Computed values

Crystal; Symmetry; System; Method; Remark; Result
Fe; Im-3m; in shear on (110) along [1-10], other stresses relaxed; DFT-PBEsol; -; "strain normal to the plane (at 21% shear strain) 2.8 %; strain normal to the plane (at 24.5% shear strain) 3.7 %"
SiO2 (silica); P3121, No. 152; α-quartz type, equibiaxial tensile strain in the (0001) plane, relaxed along the plane normal; DFT-r2SCAN; -; "strain normal to the plane (at 26% biaxial strain) -31.7 %; strain normal to the plane (at 28% biaxial strain) -34.1 %; strain normal to the plane (at 30% biaxial strain) -35.9 %; strain normal to the plane (at 32% biaxial strain) -37.4 %"
Si (silicon); Fd-3m, No. 227; ordered C-for-Si substitution (1 per 16 Si sites), neutral Si15C supercell, space group F-43m, (111)[11-2] shear, all other stress components relaxed; DFT-r2SCAN; -; "strain normal to the plane (at 21% shear strain) 0.0 %; strain normal to the plane (at 24.5% shear strain) -0.1 %; strain normal to the plane (at 28% shear strain) -0.4 %; strain normal to the plane (at 31.5% shear strain) -0.7 %; strain normal to the plane (at 35% shear strain) -1.1 %"
W (tungsten); Im-3m, No. 229; shear plane (123), shear direction [-1-11], remaining stresses zero; DFT-r2SCAN; -; "strain normal to the plane (at 19.2% shear strain) 2.1 %; strain normal to the plane (at 21% shear strain) 2.4 %"
Ta (tantalum); Im-3m, No. 229; isotropic in-plane tensile strain, (111) orientation, out-of-plane lattice spacing optimized; DFT-r2SCAN; past the first instability in r2SCAN; "strain normal to the plane (at 8% biaxial strain) -7.5 %; strain normal to the plane (at 10% biaxial strain) -8.5 %; strain normal to the plane (at 12% biaxial strain) -9.2 %; strain normal to the plane (at 14% biaxial strain) -9.7 %; strain normal to the plane (at 16% biaxial strain) -10.2 %; strain normal to the plane (at 18% biaxial strain) -10.7 %"
Ir (iridium); Fm-3m, No. 225; shear plane (111), shear direction [11-2], remaining stresses zero; DFT-r2SCAN; -; "strain normal to the plane (at 1.4% shear strain) 0.0 %; strain normal to the plane (at 3.5% shear strain) 0.1 %; strain normal to the plane (at 7% shear strain) 0.4 %; strain normal to the plane (at 10.5% shear strain) 0.9 %"
InP (indium phosphide); F-43m, No. 216; ordered Ga-for-In substitution (1 per 8 In sites), neutral In7GaP8 supercell, space group F-43m, (111)[11-2] shear, all other stress components relaxed; DFT-r2SCAN; -; "strain normal to the plane (at 21% shear strain) -0.3 %; strain normal to the plane (at 24.5% shear strain) -0.5 %; strain normal to the plane (at 28% shear strain) -0.8 %; strain normal to the plane (at 31.5% shear strain) -1.1 %; strain normal to the plane (at 35% shear strain) -1.5 %; strain normal to the plane (at 38.5% shear strain) -1.9 %"
Al3Sc (scandium trialuminide); Pm-3m, No. 221; L12 structure, in shear on (111) along [11-2], other stresses relaxed; DFT-r2SCAN; -; "strain normal to the plane (at 1.4% shear strain) 0.0 %; strain normal to the plane (at 3.5% shear strain) 0.1 %; strain normal to the plane (at 7% shear strain) 0.4 %; strain normal to the plane (at 10.5% shear strain) 1.1 %; strain normal to the plane (at 14% shear strain) 2.1 %; strain normal to the plane (at 17.5% shear strain) 3.0 %"
NbN (niobium nitride); Fm-3m, No. 225; shear plane (111), shear direction [11-2], remaining stresses zero; DFT-r2SCAN; in r2SCAN the structure is unstable, or nearly so, even before it's strained; "strain normal to the plane (at 1.4% shear strain) 0.0 %; strain normal to the plane (at 3.5% shear strain) 0.1 %; strain normal to the plane (at 7% shear strain) 0.7 %; strain normal to the plane (at 8.8% shear strain) 1.2 %; strain normal to the plane (at 9.4% shear strain) 1.5 %; strain normal to the plane (at 10.5% shear strain) 2.1 %"
ZnO; P63mc; wurtzite structure, in shear on (11-22) along [11-2-3], other stresses relaxed; DFT-r2SCAN; -; "strain normal to the plane (at 1.4% shear strain) 0.0 %; strain normal to the plane (at 3.5% shear strain) 0.0 %; strain normal to the plane (at 7% shear strain) 0.2 %; strain normal to the plane (at 10.5% shear strain) 0.4 %; strain normal to the plane (at 14% shear strain) 0.7 %; strain normal to the plane (at 15.9% shear strain) 0.9 %"
GaAs (gallium arsenide); F-43m, No. 216; shear plane (111), shear direction [-1-12], remaining stresses zero; DFT-r2SCAN; -; "strain normal to the plane (at 21% shear strain) 1.7 %; strain normal to the plane (at 24.5% shear strain) 2.3 %; strain normal to the plane (at 28% shear strain) 2.9 %; strain normal to the plane (at 31.5% shear strain) 3.5 %; strain normal to the plane (at 35% shear strain) 3.7 %"
Rh (rhodium); Fm-3m, No. 225; shear plane (111), shear direction [1-10], remaining stresses zero; DFT-r2SCAN; -; strain normal to the plane (at 17.5% shear strain) 2.6 %
Cu (copper); Fm-3m, No. 225; shear plane (111), shear direction [-1-12], remaining stresses zero; DFT-r2SCAN; -; "strain normal to the plane (at 1.4% shear strain) 0.0 %; strain normal to the plane (at 3.5% shear strain) 0.1 %; strain normal to the plane (at 7% shear strain) 0.3 %; strain normal to the plane (at 10.5% shear strain) 0.8 %"
Nb; Im-3m; in shear on (112) along [-1-11], other stresses relaxed; DFT-r2SCAN; the structure may change to another form before the highest stress; "strain normal to the plane (at 14% shear strain) -1.3 %; strain normal to the plane (at 17.5% shear strain) -0.7 %; strain normal to the plane (at 21% shear strain) -0.1 %; strain normal to the plane (at 22.8% shear strain) 0.2 %; strain normal to the plane (at 24.5% shear strain) 0.5 %"
TiN (titanium nitride); Fm-3m, No. 225; isotropic in-plane tensile strain, (110) orientation, out-of-plane lattice spacing optimized; DFT-r2SCAN; "run without spin, though a magnetic state lies lower at the highest stress; past the first instability in r2SCAN"; "strain normal to the plane (at 22% biaxial strain) -7.9 %; strain normal to the plane (at 24% biaxial strain) -8.6 %; strain normal to the plane (at 26% biaxial strain) -9.6 %; strain normal to the plane (at 28% biaxial strain) -11.0 %"
Ge (germanium); Fd-3m, No. 227; shear plane (111), shear direction [-1-12], remaining stresses zero; DFT-r2SCAN; past the first instability in r2SCAN; "strain normal to the plane (at 24.5% shear strain) 2.3 %; strain normal to the plane (at 26.2% shear strain) 2.4 %; strain normal to the plane (at 28% shear strain) 2.5 %"
SrTiO3 (strontium titanate); Pm-3m, No. 221; Pm-3m perovskite, shear plane (001), shear direction [100], all other stresses zero; DFT-r2SCAN; in r2SCAN the structure is unstable, or nearly so, even before it's strained; "strain normal to the plane (at 21% shear strain) 2.7 %; strain normal to the plane (at 24.5% shear strain) 4.3 %; strain normal to the plane (at 28% shear strain) 6.5 %; strain normal to the plane (at 31.5% shear strain) 9.4 %; strain normal to the plane (at 35% shear strain) 12.6 %"
Au (gold); Fm-3m, No. 225; shear plane (111), shear direction [-1-12], remaining stresses zero; DFT-r2SCAN; -; "strain normal to the plane (at 1.4% shear strain) 0.0 %; strain normal to the plane (at 3.5% shear strain) 0.1 %; strain normal to the plane (at 7% shear strain) 0.9 %"
SiC (silicon carbide); P63mc, No. 186; 4H, equibiaxial tensile strain in the (10-10) plane, out-of-plane stress relaxed; DFT-r2SCAN; -; "strain normal to the plane (at 0.8% biaxial strain) -0.2 %; strain normal to the plane (at 2% biaxial strain) -0.6 %; strain normal to the plane (at 4% biaxial strain) -1.1 %; strain normal to the plane (at 6% biaxial strain) -1.5 %; strain normal to the plane (at 8% biaxial strain) -1.8 %; strain normal to the plane (at 10% biaxial strain) -2.2 %"
Ti (titanium); P63/mmc, No. 194; shear plane (0001), shear direction [1-100], remaining stresses zero; DFT-r2SCAN; in r2SCAN the structure is unstable, or nearly so, even before it's strained; "strain normal to the plane (at 1.4% shear strain) 0.0 %; strain normal to the plane (at 3.5% shear strain) 0.0 %; strain normal to the plane (at 7% shear strain) 0.1 %; strain normal to the plane (at 10.5% shear strain) 0.2 %; strain normal to the plane (at 14% shear strain) 0.3 %; strain normal to the plane (at 17.5% shear strain) 0.3 %"
TaN (tantalum nitride); Fm-3m, No. 225; shear plane (110), shear direction [1-10], remaining stresses zero; DFT-r2SCAN; in r2SCAN the structure is unstable, or nearly so, even before it's strained; "strain normal to the plane (at 14% shear strain) 7.4 %; strain normal to the plane (at 17.5% shear strain) 15.5 %"
CaF2 (calcium fluoride); Fm-3m, No. 225; cubic fluorite, shear plane (001), shear direction [100], all other σij = 0; DFT-r2SCAN; -; strain normal to the plane (at 21% shear strain) 0.8 %
GaN (gallium nitride); P63mc, No. 186; ordered Al-for-Ga substitution (1 per 2 Ga sites), wurtzite phase, neutral P3m1 GaAlN2 cell with complete (0001) layers of Al, sheared on the (10-10) plane in the [-12-10] direction, remaining stresses relaxed to zero; DFT-r2SCAN; -; "strain normal to the plane (at 21% shear strain) 2.7 %; strain normal to the plane (at 24.5% shear strain) 3.2 %; strain normal to the plane (at 28% shear strain) 3.7 %; strain normal to the plane (at 31.5% shear strain) 4.1 %"
CoSi2 (cobalt disilicide); Fm-3m, No. 225; fluorite-type structure, under a constant hydrostatic pressure of 8 GPa, in shear on (001) along [110], other stresses relaxed, stress and strain counted from the hydrostatic state; DFT-r2SCAN; -; "strain normal to the plane (at 1.4% shear strain) 0.0 %; strain normal to the plane (at 3.5% shear strain) -0.1 %; strain normal to the plane (at 7% shear strain) -0.4 %; strain normal to the plane (at 10.5% shear strain) -1.0 %"